1. Ba3Mn2O6 (I4/mmm): r²SCAN+U volume 15.4 Å³/atom
2. TaNb6Ga (Pm-3): r²SCAN volume 17.8 Å³/atom
3. La2Te2S (Cmc21): r²SCAN+rVV10 shifted to the HSE06 gap computed onset above band gap 0.33 eV, onset of direct absorption at 10 per μm 2.73 eV, direct absorption at 589 nm 0.73 per μm, efficiency of an ideal solar cell 0.5 μm thick by direct absorption 19.3 %
4. UP2O6F2 (P-3m1): r²SCAN+rVV10 computed band gap 1.18 eV